First-principles data

SrAuSi$_{2}$P$_{3}$ (P2$_{1}$/m, No. 11) by SevenNet-0 (machine-learned potential) => G$_{H}$ 7.68 GPa, polycrystalline Young's modulus (Hill) 21.51 GPa, maximum phonon frequency at Γ (simulation cell) 482.4 cm⁻¹, Poisson's ratio (Voigt–Reuss–Hill average) 0.401, polycrystalline longitudinal elastic wave velocity v$_{l}$ 3.222 km s⁻¹, transverse sound velocity v$_{t}$ of the polycrystalline aggregate 1.311 km s⁻¹
MgHg$_{3}$SeTe$_{3}$ (R3m, No. 160) by PBEsol => G$_{H}$ 12.97 GPa, polycrystalline Young's modulus (Hill) 35.06 GPa, C$_{11}$ 59.28 GPa, C$_{12}$ 29.44 GPa, C$_{13}$ 26.94 GPa, C$_{33}$ 69.21 GPa